Computed values

adsorbed CH3OH on Ir(211) with preadsorbed F at 12.8 atoms/nm² (cell cross-section 1.09 nm^2) was studied in rev-vdW-DF2, where its shortest adsorbate-to-substrate O–Ir bond distance equals 2.06 angstrom, its largest C-H bond length inside the adsorbate equals 1.10 angstrom, its carbon–oxygen bond length in the adsorbate equals 1.48 angstrom and its oxygen–hydrogen bond length in the adsorbate equals 1.01 angstrom.